When an yttrium-on-scandium substitution in B2 ScAu (on 1 of 16 sublattice sites) is calculated with HSE03, the density of states within about 0.4 eV of the Fermi level is 0.552 states/eV per atom.

We ran vdW-DF-cx on rhombohedral Mg₂Pd₄AuBi (R3̄m) and found that its density of states within about 0.4 eV of the Fermi level is 0.389 states/eV per atom.

We ran LDA on cubic UNi₄Al (F4̄3m) and found that its density of states within about 0.4 eV of the Fermi level is 1.589 states/eV per atom.

We ran r2SCAN+SOC on cubic PdSbF₆ (Fm3̄m) and found that its density of states within about 0.4 eV of the Fermi level is 0.501 states/eV per atom.

When rhombohedral Ta₂W₃ (R3̄m) is calculated with r2SCAN+SOC, the density of states within about 0.4 eV of the Fermi level is 0.486 states/eV per atom.

We ran GGA-PBEsol on rhombohedral Ni₂GaGeO₆ (R3) and found that its density of states within about 0.4 eV of the Fermi level is 0.254 states/eV per atom, its spin polarisation near the Fermi level is 73.89 % and its largest spin moment on one atom is 1.198 μB.

When a neutral nitrogen vacancy defect (site 5 of 6) in trigonal HfTi₄NbN₆ (P3m1) (48-site supercell) is calculated with vdW-DF3-opt2, the density of states within about 0.4 eV of the Fermi level is 0.419 states/eV per atom.

We ran r²SCAN on a zinc-on-tin substitution (site 3 of 3) in trigonal Au₅InSn₆ (P3̄m1) (on 1 of 18 sublattice sites) and found that its density of states within about 0.4 eV of the Fermi level is 0.376 states/eV per atom.